| Crystal | Symmetry | Theory | Result |
|---|---|---|---|
| CuAl2Cr3S8 | #160 | DFT-HSE06 | computed minimum direct band gap 2.14 eV |
| Pu4Ge3 | #220 | DFT-r2SCAN | bulk modulus B 66 GPa |
| SnV2I6 (0001) surface | #160 | r2SCAN+rVV10 | surface energy 0.11 J/m² |
| PbCu16Hg8Si7Te32 | #111 | HSEsol | E_form -0.22 eV/atom |